DFT results

HSE06 predicts that carbon-site manganese in 4H-carborundum (2a site, CN = 4 (Si), d_avg = 1.89 Å) has a nearest-neighbour Mn–Si distance, charge state -1 of 2.05 Å and an off-center displacement of Mn (charge state -1) of 1.09 Å.

HSE06 gives Mn on Ge's site in zinc-blende GeSi (F-43m) a nearest-neighbour Mn–Si distance, charge state 0 of 2.43 Å, an off-center displacement of Mn (charge state 0) of 0.02 Å, a nearest-neighbour Mn–Si distance, charge state -1 of 2.41 Å, an off-center displacement of Mn (charge state -1) of 0.05 Å, a nearest-neighbour Mn–Si distance, charge state -2 of 2.38 Å and an off-center displacement of Mn (charge state -2) of 0.13 Å.

r2SCAN gives substitutional manganese (Mn_Si) in c-Si a nearest-neighbour Mn–Si distance, charge state +1 of 2.40 Å, an off-center displacement of Mn (charge state +1) of 0.13 Å, a nearest-neighbour Mn–Si distance, charge state 0 of 2.40 Å, an off-center displacement of Mn (charge state 0) of 0.01 Å, a nearest-neighbour Mn–Si distance, charge state -1 of 2.38 Å and an off-center displacement of Mn (charge state -1) of 0.04 Å.

HSE06 gives a manganese substitutional on silicon (Mn_Si) in ordered Ge0.25Si0.75 (P-4m2) (ordered alloy, Wyckoff position 2g with 2 Si and 2 Ge neighbors at an average distance of 2.38 Å) a nearest-neighbour Mn–Si distance, charge state +1 of 2.50 Å, an off-center displacement of Mn (charge state +1) of 0.01 Å, a nearest-neighbour Mn–Si distance, charge state 0 of 2.43 Å, an off-center displacement of Mn (charge state 0) of 0.10 Å, a nearest-neighbour Mn–Si distance, charge state -1 of 2.43 Å and an off-center displacement of Mn (charge state -1) of 0.07 Å.